Computed values

compound	symmetry	functional	result
CrLi₄SbO₆	#5	r2SCAN+U	net magnetic moment 0.00 μB/atom
PdCu₂KBr₈	#2	r2SCAN+U+rVV10	states at the Fermi level 0.32 per eV per atom
Bi3B5O12	Pnma	r2SCAN+rVV10	mean Bader basin volume (Bi) 18.7 Å³; mean Bader basin volume (B) 1.4 Å³; mean Bader basin volume (O) 14.1 Å³
GaK₂AsI₆	#146	r2SCAN+rVV10	nearest neighbours (As–I) 2.84 Å; nearest neighbours (Ga–I) 2.98 Å; nearest neighbours (K–I) 3.54 Å
InBF4	Pmn21	r2SCAN	hole mass (along c) 1.4 m_e; hole mass (along a) 2.3 m_e; hole mass (along b) 30 m_e
Os₃U	#221	r2SCAN	computed band gap 0.00 eV
CuPd₆Ni	#12	r2SCAN	magnetisation 0.26 T; spin polarisation at Fermi level -62 %
SnPd₈Fe₂	#12	r2SCAN	formation energy -0.26 eV/atom
Sn₅GaMn₆Zr	#187	r2SCAN	largest spin moment within a sphere 3.52 μB; best other order less best altermagnet -29 meV per magnetic atom
Cu₄Se₃Br	#31	r2SCAN	plasma frequency 2.63 eV; rms Fermi velocity 2.87 ×10⁵ m/s; resistivity times mean free path 23.0 ×10⁻¹⁶ Ω m²; lowest plasma frequency 2.27 eV; highest plasma frequency 3.20 eV; resistivity times mean free path along best axis 15.8 ×10⁻¹⁶ Ω m²
C12H10Cl2HgN2O4	P-1	r2SCAN+rVV10	shear modulus 6.6 GPa; Young's modulus 17.5 GPa; Poisson ratio 0.34; density 2.55 g/cm³; hydrostatic bulk modulus 14.8 GPa; universal anisotropy index 5.9
La₂GeTe	#59	r2SCAN+rVV10	mean Bader basin volume (La) 24.4 Å³; mean Bader basin volume (Ge) 38.5 Å³; mean Bader basin volume (Te) 42.8 Å³
PdZrSe2	P21/c	r2SCAN+rVV10 shifted to the HSE06 gap	refractive index at long wavelengths 3.59; electronic permittivity 12.9; refractive index at 589 nm 3.94; birefringence at long wavelengths 0.939; birefringence at 589 nm 1.082; onset of direct absorption at 1 per μm 0.70 eV
RhBa₄TeI₂	#10	r2SCAN+rVV10	nearest neighbours (Ba–Rh) 2.96 Å; nearest neighbours (Ba–Te) 3.40 Å; nearest neighbours (Ba–I) 3.55 Å
Na₃CO₃F	#167	r2SCAN shifted to the HSE06 gap	onset of direct absorption at 1 per μm 7.48 eV; computed onset above band gap 1.13 eV; onset of direct absorption at 10 per μm 8.41 eV; direct absorption at 589 nm 0.00 per μm; efficiency of an ideal solar cell 0.5 μm thick by direct absorption 0.0 %
Ga2SiSe	I-42d	r2SCAN	elastic constant (C11) 97.9 GPa; elastic constant (C12) 48.7 GPa; elastic constant (C13) 44.8 GPa; elastic constant (C33) 102 GPa; elastic constant (C44) 47.3 GPa; elastic constant (C66) 50.2 GPa